Simulation summary

HfBa2O4 in I4/mmm, no. 139 | DFT-r2SCAN | elastic shear modulus 62 GPa | Young's modulus 159 GPa
Ba2LaBO5 in I4/mcm | DFT-HSE06 | formation energy -2.8 eV/atom
ZrHfMgLi2N4 in P21/m, no. 11, neutral nitrogen vacancy, N-rich | DFT-r2SCAN | defect formation enthalpy ΔHf 4.2 eV
Mn4Co4Ni4GeSi3 in P-43m | DFT-r2SCAN | elastic shear modulus 95 GPa | Young's modulus 244 GPa
LaPd3S4 in Pm-3n | DFT (LDA) | V/N 18 A^3/atom
TaTiAgO5 in C2/m, no. 12 | DFT-r2SCAN | formation energy -2.6 eV/atom
ThRb2O3 in C2/m, no. 12 | r2SCAN+rVV10 | ρ 6.27 g/cc | energy relative to competing phases -70 meV per atom | crystal binding energy relative to isolated atoms 5.55 eV/atom [observed: ThRb2O3 (rhombohedral): density = 6.2 g/cm³ (experimental density)]
Ga9Ti30CsC18O6 in P-62m, no. 189 | DFT-r2SCAN | calculated VBM–CBM gap 0.0 eV